compound	symmetry	case	theory	remark	result
the reaction Cu(dmap)2* → Cu(dmap)* + dmap* on Al-terminated θ-CuAl2(001) precovered with 10.9 O per nm²	-	1.83 nm² cell, dmap: 1-dimethylamino-2-propoxide	RPBE//rev-vdW-DF2	the layer has a lower arrangement that the search missed; the surface itself rearranges; the layer rearranges into a higher form than its reference, and a lower one may exist; the clean surface was searched harder than the layer; it binds differently on the clean surface; the clean surface's cell may differ in width; the clean surface's value is doubtful	ΔETS relative to the clean surface (gas-phase reference for both) 1.64 eV
rutile SnO2	P42/mnm	Mo on Sn's site, charge 0, spin 1, about C2h symmetry, nucleus: Sn with 6 O at 2.06 to 2.09 Å, 3.72 Å from the atom with the most spin, mean of 4 alike	PBEsol on HSE06 geometries	not a gapped ground state in this method	net spin within the atom's Voronoi cell 0.008 electrons
wurtzite-type AlN with calcium substituted on 16.7% and titanium on 16.7% of the cation sites	-	(0001) layer under equibiaxial strain of +2%, one Al32Ca8Ti8N48 special quasi-random cell, domain-wall-free polarity inversion through the h-BN-like layered structure	r²SCAN+rVV10	this method missed its lab check; real films switch at far lower fields	Ec,int from the path's maximum slope, forward direction 22.7 MV/cm; intrinsic switching field from the maximum slope of the energy path, backward 20.9 MV/cm
calcium difluoride (CaF2)	Fm-3m, No. 225	complex of a Na dopant on a Ca site and a Na dopant on a Ca site (NaCa–NaCa), lowest-energy structure taken separately for each charge	HSE06	the spin is unsure; the supercell may bias an open shell's anisotropy; not checked against measurements	defect level E(+1/0) − Ev, hydrostatic strain with ΔV/V₀ = -1.5% 0.678 eV; defect level E(+1/0) − Ev, hydrostatic strain with ΔV/V₀ = +1.5% 0.716 eV; charge transition level ε(+1/0) relative to the VBM at -2% biaxial strain in the (001) plane, most favorable defect orientation 0.666 eV; charge transition level ε(+1/0) relative to the VBM at +2% biaxial strain in the (001) plane, most favorable defect orientation 0.736 eV; ε(+1/0) − E_VBM for the lowest-energy orientation under [110] uniaxial stress at -1% strain 0.696 eV; ε(+1/0) − E_VBM for the lowest-energy orientation under [110] uniaxial stress at +1% strain 0.704 eV
RuTi	Pm-3m, No. 221	vacancy-mediated migration of Cd, replacing titanium, with a titanium-site vacancy as its partner	r2SCAN	-	QTAIM (Bader) net atomic charge of Cd at the saddle point 0.07 e; Cd magnetic moment at the saddle point 0 Bohr magnetons; transition-state relaxation volume 3.1 Å3; minimum Cd-Ru distance at the transition state 2.73 Å; minimum Cd-Ti distance at the transition state 3.01 Å
ordered Hf0.5Zr0.5O2	Pc, No. 7	Ag dopant on a Hf site (AgHf), N↑ − N↓ equivalent to 1 μB at q = 0 and 0 μB at q = -1	DD-r²SCAN	the host also self-traps holes; from an extrapolated curve; such barriers missed their lab check, and real ones can be far lower	classical hole capture barrier at charge -1 from the configuration coordinate diagram 0.10 eV
surface reaction Zn(C2H5)2(ads) + WCl5(ads) → Zn(C2H5)2Cl(ads) + WCl4(ads) on W(110)	-	-	r²SCAN+rVV10//rev-vdW-DF2	the same calculation in rev-vdW-DF2 missed its lab check; only an estimate, as no saddle converged; the top lies below the separated reactants or products	activation energy Ea (reference: reactants adsorbed separately) 0.73 eV
zirconium boride (ZrB2)	P6/mmm, No. 191	vacancy-mediated migration of Sn, replacing zirconium, with a zirconium-site vacancy as its partner	optB86b-vdW on r²SCAN geometries	the same calculation in r2SCAN missed its lab check; may not be converged with the cell's size	Ea for diffusion at constant cv 4.58 eV